{"formula": "ordered Zr0.5Ti0.5VN2", "sg": "R-3m", "case": "boron substitutional on nitrogen (B_N) (next to 3 Ti and 3 Zr), 12.5% B doping", "xc": "optB86b-vdW", "mean density of states in a window of roughly ±0.4 eV centred on EF [states/eV per atom]": 0.623}
{"formula": "Na2PbCdCl6", "sg": "R3", "case": "neutral Na vacancy (site 1 of 2), 30-atom cell", "xc": "HSE06", "calculated largest Eg near the Fermi energy [eV]": 3.737, "calculated energy separation between the highest filled and lowest empty states [eV]": 0.345, "total spin moment per cell [μ_B]": 1, "largest atomic spin magnetic moment [μ_B]": 0.196}
{"formula": "BaCu3S3", "sg": "R-3", "case": "iodine substitutional on sulfur (I_S), 1/12 substitution", "xc": "r²SCAN", "remark": "doubtful: the average over energy may be far from the value at the Fermi level itself, and can even change the other way", "mean density of states in a window of roughly ±0.4 eV centred on EF [states/eV per atom]": 0.511}
{"formula": "HfSnO4", "case": "(001) film, about 10 Å thick (on the ordered crystal's own axes), with Se for the outermost O", "xc": "HSE06", "calculated band gap [eV]": 0.88}
{"formula": "K2S4SbY", "sg": "P2/m", "case": "neutral yttrium antisite on the potassium site (Y_K) (site 1 of 2), simulation box of 32 atoms", "xc": "WC", "remark": "doubtful: the moment doesn't fit the electron count, so bands are partly filled on this k-mesh", "calculated largest Eg near the Fermi energy [eV]": 1.332, "calculated energy separation between the highest filled and lowest empty states [eV]": 0.000}
{"formula": "AgPdZr (1 1 0)", "sg": "I4mm", "case": "12.3 Å slab", "xc": "PET-OMAD-S (machine-learned potential)", "surface formation energy [J/m²]": 1.46}
{"formula": "trirutile O6Ta2Zn", "case": "carbon substitutional on oxygen (C_O) (site 1 of 2), 1/24 substitution", "xc": "r²SCAN", "total spin moment per cell [μ_B]": 2}
{"formula": "NiCu3", "sg": "C2/m", "case": "neutral He interstitial, 32-atom cell, Cu-rich", "xc": "SCAN+rVV10", "remark": "doubtful: it includes the strain energy of another functional's geometry", "ΔEf [eV]": 4.18}